DFT results

With r2SCAN+D3(BJ)-ATM, we obtain for neutral Vac(Ga) in In2GaP3 in P3m1 (24-atom cell, chemical potentials of the pure elements) (remark: doubtful: it includes the strain energy of another functional's geometry) a formation energy of 4.58 eV.
With MACE-MPA-0+D3(BJ) (machine-learned potential), we obtain for neutral Mg(Zn) (site 1 of 2) in MgZnO2 in P-3m1 (48-atom cell, chemical potentials of the pure elements) a formation energy of -3.01 eV.
Calculations on neutral Ge(i) in GeSi3 in R3m (+1% equibiaxial strain in (0001) ∥ cubic {111}, supercell size: 52 atoms, μ at the Si-rich limit) with PBEsol (remark: doubtful) yield a formation energy of 3.10 eV.
With MACE-MPA-0 (machine-learned potential), we obtain for neutral Vac(S) (site 4 of 4) in Mo2S2TeSe in P3m1 (36-atom cell, chemical potentials of the pure elements) (remark: doubtful: it includes the strain energy of another functional's geometry) a formation energy of 2.63 eV.